Calculated properties

Within PBEsol, PdAuSn2 [P-3m1] (uniaxial strain ε = +2% along [0001]) is found to have a mean atomic volume of 21 Å³/atom.